Calculated properties

Within LDA, the (010) face of monoclinic Cd$_2$P$_4$Sr$_3$ (space group C2/m, #12) (film 8.6 angstroms in thickness) (remark: doubtful: it includes the strain energy of another functional's geometry) is found to have a surface energy of 1.0 J/m².
Within HSE06+D3(BJ), a nanosheet of tetragonal Ni$_5$Se$_2$Si (space group I4/mmm, #139) (1 ML) is found to have a density of states within about 0.2 eV of the Fermi level of 0.405 states/eV per atom.
Within r²SCAN, a neutral Ga-site vacancy (next to 1 As and 3 P) in orthorhombic AsGa$_3$P$_2$ (space group Pmn2$_1$, #31) (simulation box of 24 atoms) is found to have a calculated widest gap near the Fermi level of 1.245 eV and a calculated gap between filled and empty levels of 0.000 eV.
Within HISS, a film, in (101) orientation, of Mn$_2$Ta$_3$W (thickness ≈ 12 Å, indexed as {310} in the underlying cubic cell, Fe substituted for the outermost Mn) is found to have a density of states within about 0.2 eV of the Fermi level of 0.358 states/eV per atom, a spin polarisation near the Fermi level of 9.35 % and a largest spin moment on one atom of 2.908 μB.
Within PBEsol, a neutral Si-site vacancy (site 2 of 3) in orthorhombic AuIr$_3$Si$_4$Y$_2$ (space group C222, #21) (40-atom simulation cell, with respect to the elemental phases) is found to have a defect formation energy of 2.5 eV.
Within rVV10, a Ni substitutional on As in triclinic AsNbO$_4$ (space group P$\bar{1}$, #2) (sublattice concentration 1/6) is found to have a substitution energy of 2.7 eV.
A Li substitutional on Ga in rhombohedral Cu$_3$GaSc$_2$ (space group R$\bar{3}$m, #166) (sublattice concentration 1/4) was studied in r²SCAN, where its lattice constant a equals 5.084 Å, its lattice constant c equals 12.29 Å, its mean distance from the doped site to its 6 nearest neighbours equals 2.505 Å and its change in volume per atom equals 0.149 %.
Within SevenNet-0 (machine-learned potential), hexagonal FePt$_6$V$_2$ (space group P$\bar{6}$2m, #189) (remark: not the ground state) is found to have a volume of 15 Å³ per atom.